First-principles data

1. otherwise hydrogen-terminated Si(001) 2x1 surface with rebonded SB-type steps, reaction AsH2C(CH3)3(g) → AsHC(CH3)3* + H* (dissociative adsorption) at two neighbouring rebonded atoms at a step's foot (bare Si and bare Si), slab model with a 4.73 nm² lateral cell: HSE06-D3(BJ)//r2SCAN+rVV10 (remark: not checked against measurements) adsorption energy before reaction (negative if bound) -1.55 eV, reaction energy (from the separated reactants to the product) -3.12 eV
2. (100) surface of Si₀.₅Ge₀.₅ in the 2×1 reconstruction with one H at each end of every dimer, etch step (*Ge)Si(OH)3 + H2O(g) → *GeH + Si(OH)4(g) (H2O breaking the last Si-Ge back bond; once the site has reacted with 2 H2O), at the Si atom initially coordinated to three O at 1.63, 1.64 and 1.64 Å and one Ge at 2.39 Å, breaking the 2.39 Å bond, 1.22 nm² supercell: rev-vdW-DF2//r2SCAN+rVV10 (remark: not checked against measurements; one random arrangement of the alloy) adsorption energy before reaction (negative if bound) -0.42 eV